DFT results

Task: estimate the r²SCAN with semicore states result for an O atom (bonded to 3 Ga at 1.84 to 2.00 Å) in am-Ga2O3 (sample 7, generated by quenching, no defect introduced) (remark: such values missed their lab check; a learned potential made the glass).
Answer: ¹⁷O quadrupolar coupling constant C_Q 6.01 MHz

Task: estimate the HSE06 on r²SCAN geometries result for an O atom (bonded to 2 In and 1 Ga; 3.53 Å from the defect) at an O vacancy (charge +2; the missing O was bonded to 2 In and 1 Ga; nearest metals In at 1.6 Å, Ga at 2.6 Å, In at 2.6 Å, Ga at 3.1 Å and Ga at 3.6 Å) in non-crystalline In-Ga oxide of metal composition In:Ga = 1:2 (remark: such values missed their lab check; a learned potential made the glass; includes a lasting rearrangement of the glass).
Answer: ¹⁷O quadrupolar coupling constant C_Q 5.61 MHz

Task: estimate the r²SCAN with semicore states result for an O atom (bonded to 4 In at 2.06 to 2.44 Å) in amorphous In2O3 (defect-free, quenched sample 6) (remark: such values missed their lab check; a learned potential made the glass).
Answer: ¹⁷O quadrupolar coupling constant C_Q -2.33 MHz

Q: What does r²SCAN give for an O atom (bonded to 2 Ga and 1 Zn; 2.73 Å from the defect) at an O vacancy with one H 2.4 Å away (charge -1; as H on metal; the missing O was bonded to 1 Ga and 3 Zn; the metals nearest to the vacant site are Zn at 1.6 Å, Ga at 1.8 Å, Zn at 2.0 Å, Zn at 2.5 Å and Zn at 3.5 Å) in amorphous Ga-Zn oxide (Ga:Zn = 1:2) (remark: such values missed their lab check; a learned potential made the glass; metals trap two of the electrons, and in HSE06 such forms are almost never as stable as charge +1)?
A: The ¹⁷O quadrupolar coupling constant C_Q is 5.29 MHz and the asymmetry parameter of the nuclear quadrupole interaction is 0.64.

Task: estimate the r²SCAN result for an O atom (bonded to 1 Ga and 2 Zn; 3.87 Å from the defect) at an O vacancy holding two H (charge +2; as one H on metal and a hydroxyl; the missing O was bonded to 2 Ga and 1 Zn; nearest metals Ga at 1.7 Å, Ga at 1.9 Å, Zn at 2.3 Å, Zn at 2.7 Å and Ga at 3.4 Å) in non-crystalline Ga-Zn oxide of metal composition Ga:Zn = 1:1 (remark: such values missed their lab check; a learned potential made the glass).
Answer: ¹⁷O quadrupolar coupling constant C_Q 5.16 MHz and asymmetry parameter of the nuclear quadrupole interaction 0.43

Q: What does LAK on r²SCAN geometries give for an O atom (bonded to 2 In and 1 Ga at 1.89 to 2.16 Å) in a-InGaZnO (In:Ga:Zn = 3:2:1) (sample 8, generated by quenching, no defect introduced) (remark: such values missed their lab check; a learned potential made the glass)?
A: The ¹⁷O quadrupolar coupling constant C_Q is 3.54 MHz.

Q: What does HSE06 on r²SCAN geometries give for an O atom (bonded to 3 In and 1 Ga; 2.65 Å from the defect) at an O vacancy holding one H (charge -1; as H on metal; the missing O was bonded to 2 In and 1 Ga; nearest metals In at 1.6 Å, Ga at 1.8 Å, In at 2.2 Å, In at 3.5 Å and In at 3.5 Å) in non-crystalline In-Ga oxide of metal composition In:Ga = 2:1 (remark: such values missed their lab check; a learned potential made the glass; it may ionize in a larger cell; metals trap two of the electrons, and in HSE06 such forms are almost never as stable as charge +1)?
A: The ¹⁷O quadrupolar coupling constant C_Q is 2.33 MHz.

Q: What does r²SCAN with semicore states give for an O atom (bonded to 3 In and 1 Zn at 1.95 to 2.23 Å) in non-crystalline In-Zn oxide of metal composition In:Zn = 5:1 (sample 4, generated by quenching, no defect introduced) (remark: such values missed their lab check; a learned potential made the glass)?
A: The ¹⁷O quadrupolar coupling constant C_Q is 2.69 MHz.